Computed values

As measured, unstrained UGeSe (UGeTe type, I4/mmm) has an ordered moment of 0.3 μB (for U). UGeSe in I4/mmm, #139 (+1% uniaxial deformation along [001]) was studied in DFT (LDA), where its average DOS within approximately ±0.2 eV of the Fermi level equals 1.831 states/eV per atom, its spin polarization ratio near the Fermi energy equals 70.72 % and its maximum site-projected spin moment equals 1.594 μB.
Within DFT (r2SCAN), RbCuInF6 in P312 is found to have a maximum site-projected spin moment of 0.781 μB.
Within hybrid DFT (HSE06), AgUSb$_{2}$ in P4/nmm, #129 is found to have an average DOS within approximately ±0.2 eV of the Fermi level of 0.311 states/eV per atom, a spin polarization ratio near the Fermi energy of 46.42 % and a maximum site-projected spin moment of 2.690 μB.
Within DFT-PBEsol, InRh$_{2}$Fe in P4/mmm, #123 (spiral magnetic structure, 120° turn angle) is found to have a magnetic moment of 0.00 μ_B/atom.
PdS in P6$_{3}$/mmc, #194 (ε$_{biax}$ = +1% in the (0001) plane) was studied in DFT (r2SCAN), where its average DOS within approximately ±0.2 eV of the Fermi level equals 0.514 states/eV per atom, its E$_{strain}$ equals 1.647 meV atom⁻¹ and its ⟨σ$_{∥}$⟩ (tension positive) equals 1.606 GPa.
Within PET-OMat-S (machine-learned potential), Cr$_{3}$Sr$_{2}$O$_{5}$ in Cmmm, #65 is found to have a volume per atom of 14.6 Å^3/atom.
Within r2SCAN+D4, C$_{6}$H$_{10}$O$_{6}$ in C2, #5 (at 6 GPa) is found to have a computed E$_{g}$ of 4.38 eV.
Nb$_{2}$Rb$_{3}$S$_{11}$ in C2/c, #15 was studied in DFT (LDA) (remark: doubtful: the differences between the cells may be largely numerical noise or rounding), where its conduction-band effective mass equals 4.68 m_0.